According to r2SCAN shifted to the HSE06 gap, KNaV2O6 [C2/c] has a n(589 nm) at 8° from c of 1.83, a refractive index along the b axis at 589 nm of 1.95 and a refractive index n for 589 nm light polarised nearly normal to the b–c plane of 1.96.

At the r²SCAN level, tetragonal BaSr2Al [P4mm] shows a fractional change in magnetic moment per fractional change in volume of -0.22 and a bulk modulus of 15.8 GPa.

At the r2SCAN+rVV10 level, rhombohedral RbTlB2Br8 [R-3] shows an atomic volume of 30 Å³ per atom.

At the r²SCAN level, rhombohedral Na4U3NpN8 [R-3m] shows a shear modulus μ of 50.0 GPa, a modulus of elasticity in tension of 128 GPa, a Poisson coefficient of 0.28, a ρ_calc of 7.98 g/cm³, a bulk modulus of 80.3 GPa and a universal anisotropy index A^U of 3.4.

At the r²SCAN level, monoclinic La3Pd4Ag2 [C2/m] shows a shortest Pd–Ag distance of 2.75 Å, a NN Pd–Pd separation of 2.75 Å and a shortest La–Pd distance of 2.85 Å.

At the r²SCAN level, monoclinic AcCrOSe2 [C2/m] shows a V_zz at the Ac nucleus of 20.5 ×10²¹ V/m², an electric field gradient asymmetry η at the actinium nucleus of 0.63, a V_zz at the O nucleus of 4.02 ×10²¹ V/m², an electric field gradient asymmetry η at the oxygen nucleus of 0.19, a magnitude of the O quadrupole coupling constant of 2.49 MHz and a highest-frequency O NQR line of 0.741 MHz.

According to r²SCAN, tetragonal LaIrGeN [P4/nmm] has a reflectance (λ = 450 nm) of 36 %, a reflectance (λ = 550 nm) of 32 %, a reflectance (λ = 633 nm) of 31 % and a reflectance (λ = 650 nm) of 31 %.

At the r²SCAN level, Y4CoSe3 [P2/c] shows a second-order elastic constant C11 of 132 GPa, a second-order elastic constant C12 of 35.0 GPa, a second-order elastic constant C13 of 47.1 GPa, a second-order elastic constant C22 of 124 GPa, a second-order elastic constant C23 of 44.4 GPa and a second-order elastic constant C33 of 110 GPa.

According to r²SCAN, K3TlPd3O8 [C2/m] has a formation energy from the elements of -0.9 eV/atom.

According to r2SCAN+rVV10, monoclinic (H5O2)(BF4) [P21/c] has a mean Bader atomic volume of hydrogen of 1.5 Å^3, a mean Bader atomic volume of boron of 1.0 Å^3, a mean Bader atomic volume of oxygen of 16.9 Å^3 and a mean Bader atomic volume of fluorine of 15.2 Å^3.

According to r²SCAN, KCdBO3 [P63/mmc] has an E above hull of 40 meV atom⁻¹, a crystal binding energy relative to isolated atoms of 4.80 eV/atom and a ρ_calc of 4.48 g/cm³.

At the r²SCAN level, tetragonal AgZn4Ga4 [I4/mmm] shows a bare intraband plasma frequency ħω_p of 9.72 eV, a smallest eigenvalue of the unscreened plasma frequency tensor of 9.26 eV, a lowest-energy plasmon of 13.24 eV, a quasi-static Q_LSPR (−ε_1/ε_2) at 633 nm of 1.7, a solar absorptance of an opaque sample of 11 % and a luminous transmittance T_lum for a 10 nm thin film of 10 %.

According to r²SCAN, monoclinic LaPt3Ge2 [C2/m] has a density of states at the Fermi level of 0.51 per eV per atom.

According to r2SCAN+rVV10, triclinic C14H10O2N4 [P-1] has an energy offset between the first and second valence bands of 0.12 eV.

According to r²SCAN, monoclinic Y3Ag4Al2 [C2/m] has a shortest Ag–Al distance of 2.61 Å and a shortest Y–Ag distance of 3.09 Å.

According to r2SCAN shifted to the HSE06 gap, monoclinic LaCm3(PO4)4 [Cm] has a n(589 nm) at 41° from c of 1.73, a refractive index along the b axis at 589 nm of 1.74 and an index of refraction at 49° to the a-axis for a wavelength of 589 nm of 1.80.

At the r²SCAN level, orthorhombic Ca2Pt6GeP [Pmmn] shows a per-atom electron population of the occupied P(3p) states of 3.6 and a centre of gravity of the occupied P 3p states with respect to the Fermi energy of -5.50 eV.

According to r2SCAN + SOC, rhombohedral K2Na2HgAs2 [R-3m] has an E_g (r2SCAN+SOC) of 1.00 eV.

According to r²SCAN, Sc2Ru3Al [P63/mmc] has a volume-normalized absorption cross section of a small nanosphere in water (400–700 nm) of 11 μm²/μm³ and a volume-normalized absorption cross section of a small nanosphere in water (700–1350 nm) of 4.0 μm²/μm³.

At the r2SCAN+rVV10 shifted to the HSE06 gap level, rhombohedral SrZnPBr [R-3m] shows a long-wavelength refractive index of 2.44, an ε_∞ of 5.95, an index of refraction at 589 nm of 2.66, a birefringence Δn at long wavelengths of 0.122, an optical anisotropy Δn (589 nm) of 0.222 and a lowest photon energy with direct absorption coefficient α_dir ≥ 1 μm⁻¹ of 2.62 eV.

At the r²SCAN level, monoclinic Ag3CdCl6 [P21/c] shows a formation energy from the elements of -0.8 eV/atom.

At the r2SCAN+rVV10 shifted to the HSE06 gap level, monoclinic C4H4N8O2 [P21/c] shows a long-wavelength refractive index of 1.84, an ε_∞ of 3.38, an index of refraction at 589 nm of 1.92, a birefringence Δn at long wavelengths of 0.651, an optical anisotropy Δn (589 nm) of 0.801 and a V_d of 10.

According to r2SCAN+rVV10, orthorhombic AsSe [Pmma] has a volume-normalized absorption cross section of a small nanosphere in water (400–700 nm) of 17 μm²/μm³ and a volume-normalized absorption cross section of a small nanosphere in water (700–1350 nm) of 2.1 μm²/μm³.

At the r2SCAN+rVV10 level, Mg2ZnCl6 [P-31m] shows an electron eff. mass (ab plane) of 0.53 m₀ and an effective mass of electrons along the crystallographic c axis of 0.57 m₀.

At the HSE level, rhombohedral Sn(SeO3)2 [R3] shows a computed electronic band gap of 4.6 eV.

At the r²SCAN level, orthorhombic TlGaO2 [Ima2] shows an E above hull of 0.0 meV atom⁻¹, a crystal binding energy relative to isolated atoms of 4.22 eV/atom, a ρ_calc of 8.09 g/cm³ and a formation enthalpy with spin-orbit coupling of -1.532 eV/atom.

According to r²SCAN, C14 LaOs2 has a plasma frequency of 3.62 eV, a root mean square (RMS) electron velocity on the Fermi surface of 3.11 ×10⁵ m/s, a ρ·λ of 12.9 ×10⁻¹⁶ Ω m², a smallest principal plasma frequency of 3.15 eV, a ħω_p (max) of 3.84 eV and a product of resistivity and electron mean free path along the most favourable axis of 12.1 ×10⁻¹⁶ Ω m².

According to r²SCAN, triclinic Cu2ZnSnSeS3 [P1] has an electron effective mass m* along a direction tilted 28° from the reciprocal axis b* of 0.11 m₀, an electron effective mass along a direction 26° from [001] of 0.12 m₀ and an electron mass in a direction 5° away from the perpendicular to the b–c plane of 0.13 m₀.

According to r2SCAN+rVV10, triclinic AgCdCl6 [P-1] has a critical temperature for antiferromagnetic order of 6.4 K, a T_MFA of 20 K, a Weiss constant θ of -18 K, a magnon energy bandwidth of 11 meV and a maximum spin wave speed c_max of 10 km/s.

At the r²SCAN level, tetragonal Ta4FeRh [P4/mcc] shows a fractional change in magnetic moment per fractional change in volume of 4.70 and a bulk modulus of 222 GPa.

At the r²SCAN level, orthorhombic Ti2TaCo3 [Imma] shows an atomic volume of 14 Å³ per atom.

According to r2SCAN+rVV10, orthorhombic RbGdBeS3 [Cmcm] has a m_e* along a of 0.54 m₀, a m_e*[010] of 1.1 m₀ and an effective mass of electrons along the crystallographic c axis of 1.4 m₀.